compound & system & theory & remark & (+2/0) defect level below the bottom of the conduction band [eV] & (+2/0) defect level above the top of the valence band [eV] \\
\hline
self-trapped hole center in the peroxide configuration (q = +2) in a low-density (5.24 g/cm³) a-InGaZnO4 model & on atoms at most a few Å from an O site at the VB maximum, starting bond distances to Ga/Zn/In = 1.88/1.94/2.01 Å & HSE & a learned potential made the glass; not checked against measurements, and a related check on crystals missed; one site in one model & 1.83 & 0.58 \\